DFT results

Q: What does HSE06+D3 give for the neutral Sn vacancy (site 1 of 3) in monoclinic Zn2Sn3CdO6 [Pm, no. 6] (supercell size: 24 atoms)?
A: The mean outward shift of the defect site's first shell of neighbours is 0.313 Å and the largest shift of a host atom is 0.786 Å.

Task: estimate the r2SCAN result for a neutral P-on-B antisite in hexagonal Ca3BPO3 [P63/mmc, no. 194] (supercell size: 48 atoms).
Answer: mean outward shift of the defect site's first shell of neighbours 0.052 Å and largest shift of a host atom 0.136 Å

Task: estimate the r2SCAN result for the neutral Al vacancy (site 5 of 5) in monoclinic Al5As2Sb3 [Cm, no. 8] (supercell size: 70 atoms).
Answer: mean outward shift of the defect site's first shell of neighbours -0.236 Å and largest shift of a host atom 0.488 Å

Task: estimate the r2SCAN result for the neutral Hg vacancy (next to 1 Se and 3 Te) in rhombohedral Hg3CdSe2Te2 [R3m, no. 160] (supercell size: 32 atoms).
Answer: mean outward shift of the defect site's first shell of neighbours -0.296 Å and largest shift of a host atom 0.298 Å

Task: estimate the r2SCAN result for the neutral Ni vacancy in cubic Ni4RhNb [F-43m, no. 216] (supercell size: 24 atoms).
Answer: mean outward shift of the defect site's first shell of neighbours -0.091 Å and largest shift of a host atom 0.105 Å

Task: estimate the r2SCAN result for a neutral Hg vacancy (next to 4 S) in Cd3Hg2S4Te [Imm2] (30-atom cell).
Answer: mean outward shift of the defect site's first shell of neighbours -0.092 Å and largest shift of a host atom 0.212 Å

Q: What does PBEsol give for a neutral Mn-on-Pd antisite (site 2 of 4) in tetragonal Pd9Mn2Zr [P4/mmm, no. 123] (supercell size: 24 atoms)?
A: The mean outward shift of the defect site's first shell of neighbours is 0.011 Å and the largest shift of a host atom is 0.107 Å.

Task: estimate the r2SCAN result for a neutral Co-on-Sc antisite in cubic Co6Sc2B [Fm-3m, no. 225] (supercell size: 36 atoms).
Answer: mean outward shift of the defect site's first shell of neighbours -0.129 Å and largest shift of a host atom 0.132 Å